DFT results

At the RPBE//r2SCAN+rVV10 level, the etch step (*Si)3SiBr + HF(g) → (*Si)3SiF + HBr(g) (HF replacing Br) on Br-terminated Si(111) (one Br per surface Si atom) (1.15 nm² cell) (remark: not checked against measurements) shows a pre-reaction adsorption energy (negative = favorable) of -0.01 eV, a reaction energy from separated reactants to separated products of -0.50 eV, an energy change on forming the adsorbed products from the separated reactants of -0.50 eV and a desorption energy E_des of the volatile product of 0.00 eV.
According to HSE06-D3(BJ)//r2SCAN+rVV10 with a ωB97M-V cluster correction, the etch step (*O)SiCl3 + HF(g) → *OH + SiCl3F(g) (HF breaking the last Si-O back bond; once the site has reacted with 2 HCl) on amorphous SiO2 with a surface OH density of 4.1 nm⁻² (at the Si that starts bonded to O at 1.61, Cl at 2.01, Cl at 2.03 and Cl at 2.04 Å, whose 1.61 Å bond breaks, 1.45 nm² cell) (remark: not checked against measurements; one patch of a glass that a learned potential made; one site of one small amorphous model; the surface is metastable, as it has a lower form) has a pre-reaction adsorption energy (negative = favorable) of -0.61 eV, a reaction energy from separated reactants to separated products of -0.02 eV and an energy change on forming the adsorbed products from the separated reactants of -0.37 eV.